First-principles data

| Formula | Symmetry | System | expt. | Method | Result |
|---|---|---|---|---|---|
| V2P2O7 | C2/c, No. 15 | - | - | r²SCAN | ρ 3.75 g/cm3; ΔE vs. competing phases 72 meV atom⁻¹; E_coh 5.68 eV/atom |
| LaAl2Si2 | P-3m1 | - | - | r²SCAN | ρ 3.80 g/cm3; ΔE vs. competing phases -7 meV atom⁻¹; E_coh 4.55 eV/atom; D(E_F) 0.36 per eV per atom |
| TiV4C | P4/nmm, No. 129 | - | - | r²SCAN | ρ 5.74 g/cm3; E_coh 5.50 eV/atom; D(E_F) 0.767 per eV per atom |
| KBaBi | P63/mmc | - | - | r2SCAN+rVV10 | ρ 5.34 g/cm3; ΔE vs. competing phases -62 meV atom⁻¹; E_coh 2.84 eV/atom |
| Ba3C4N2 | P21/c | - | - | r²SCAN | ρ 4.55 g/cm3; ΔE vs. competing phases -37 meV atom⁻¹; E_coh 5.66 eV/atom |
| MnCoRhSi | P4/nmm, No. 129 | - | - | r²SCAN | ρ 8.43 g/cm3; ΔE vs. competing phases -10 meV atom⁻¹; E_coh 5.13 eV/atom; D(E_F) 0.23 per eV per atom |
| Sr4ONH2 | R-3m, No. 166 | - | - | r2SCAN+rVV10 | ρ 4.17 g/cm3; ΔE vs. competing phases 127 meV atom⁻¹; E_coh 3.68 eV/atom; D(E_F) 0.38 per eV per atom |
| RbCuTeS3 | Pmn2_1, No. 31 | - | - | r2SCAN+rVV10 | ρ 3.90 g/cm3; ΔE vs. competing phases 25 meV atom⁻¹; E_coh 3.30 eV/atom |
| Mg4HgCd2ZnSb16 | P1, No. 1 | - | - | r2SCAN+rVV10 | ρ 5.08 g/cm3; ΔE vs. competing phases 62 meV atom⁻¹; E_coh 2.47 eV/atom |
| Li4Al3Ti3Nb5O25 | Cm, No. 8 | no spin | - | r²SCAN | ρ 3.99 g/cm3; E_coh 6.28 eV/atom |
| MgZn4S5 | Cmc2_1, No. 36 | - | - | r2SCAN+rVV10 | ρ 3.71 g/cm3; ΔE vs. competing phases 19 meV atom⁻¹; E_coh 3.49 eV/atom |
| BaSr3Mn4O12 | Im-3m, No. 229 | - | - | r2SCAN+U | ρ 6.02 g/cm3; ΔE vs. competing phases 71 meV atom⁻¹ |
| Cs6K4Pd3Pt2C10 | Cm, No. 8 | - | - | r²SCAN | ρ 4.34 g/cm3; ΔE vs. competing phases 14 meV atom⁻¹; E_coh 4.38 eV/atom |
| MgZn4InAlO8 | P2_1/c, No. 14 | - | - | r²SCAN | ρ 5.34 g/cm3; ΔE vs. competing phases 16 meV atom⁻¹; E_coh 4.55 eV/atom |
| Be2GeO4 | Pnma, No. 62 | - | Be2GeO4 (R-3): density 3.868 g/cm³ | r²SCAN | ρ 3.95 g/cm3; ΔE vs. competing phases 82 meV atom⁻¹; E_coh 5.67 eV/atom |
| LiMgIn3P4 | I222 | - | - | r2SCAN+rVV10 | ρ 4.00 g/cm3; ΔE vs. competing phases 49 meV atom⁻¹; E_coh 3.32 eV/atom |
| cubic GaSb | - | - | density 5.619 g/cm³ (sphalerite), cohesive energy 134 kcal/mol (ZnS type, atomization enthalpy at 298 K, thermochemical cycle) | r²SCAN | ρ 5.52 g/cm3; ΔE vs. competing phases -235 meV atom⁻¹; E_coh 2.93 eV/atom |
| UAu2Sn | I4/mmm, No. 139 | - | - | r²SCAN | ρ 14.03 g/cm3; ΔE vs. competing phases -58 meV atom⁻¹; E_coh 4.33 eV/atom; D(E_F) 0.42 per eV per atom |
| CaNb5In4 | P4/mmm, No. 123 | - | - | r²SCAN | ρ 7.41 g/cm3; ΔE vs. competing phases 94 meV atom⁻¹; E_coh 4.52 eV/atom; D(E_F) 0.71 per eV per atom |
| ZnGa2GeN4 | I-42m, No. 121 | - | - | r2SCAN+rVV10 | ρ 6.14 g/cm3; ΔE vs. competing phases 5 meV atom⁻¹; E_coh 4.42 eV/atom |
| Si2O(BO3)2 | C2, No. 5 | - | - | r²SCAN | ρ 2.24 g/cm3; ΔE vs. competing phases 35 meV atom⁻¹; E_coh 6.55 eV/atom |
| Sc4Co2Cd2In3 | P2/m, No. 10 | - | - | r²SCAN | ρ 6.44 g/cm3; ΔE vs. competing phases 35 meV atom⁻¹; E_coh 3.54 eV/atom; D(E_F) 0.57 per eV per atom |
| RbLuF4 | P2_1/m, No. 11 | - | - | r²SCAN | ρ 5.57 g/cm3; ΔE vs. competing phases 16 meV atom⁻¹; E_coh 5.37 eV/atom |
| MoO2F | P4/mmm, No. 123 | - | - | r2SCAN+rVV10 | ρ 4.27 g/cm3; ΔE vs. competing phases 104 meV atom⁻¹; E_coh 5.41 eV/atom; D(E_F) 0.17 per eV per atom |
| TeSe | P4/nmm, No. 129 | - | - | r2SCAN+rVV10 | ρ 5.81 g/cm3; ΔE vs. competing phases 211 meV atom⁻¹; E_coh 2.41 eV/atom; D(E_F) 0.64 per eV per atom |
| CoNiPt | Ama2, No. 40 | - | - | r²SCAN | ρ 13.99 g/cm3; ΔE vs. competing phases 48 meV atom⁻¹; E_coh 5.09 eV/atom; D(E_F) 0.87 per eV per atom |
| Hf3SiO8 | I-42m, No. 121 | - | - | r²SCAN | ρ 9.07 g/cm3; ΔE vs. competing phases 58 meV atom⁻¹; E_coh 7.44 eV/atom |
| Mg8Ni3Mn2O13 | Cm, No. 8 | - | - | r2SCAN+U | ρ 4.62 g/cm3; ΔE vs. competing phases 20 meV atom⁻¹ |
| HoCoNi2B2 | Cmmm, No. 65 | - | - | r²SCAN | ρ 9.33 g/cm3; ΔE vs. competing phases 33 meV atom⁻¹; D(E_F) 0.34 per eV per atom |
| Rb2SnTe4 | P2_1/m, No. 11 | - | - | r2SCAN+rVV10 | ρ 4.59 g/cm3; ΔE vs. competing phases 69 meV atom⁻¹; E_coh 2.84 eV/atom |
| Ba2ZrTeO6 | Fm-3m, No. 225 | - | - | r²SCAN | ρ 6.32 g/cm3; ΔE vs. competing phases 151 meV atom⁻¹; E_coh 5.60 eV/atom |
| Nb5TcNi2B6 | Cm | - | - | r²SCAN | ρ 8.08 g/cm3; ΔE vs. competing phases 26 meV atom⁻¹; E_coh 6.75 eV/atom; D(E_F) 0.45 per eV per atom |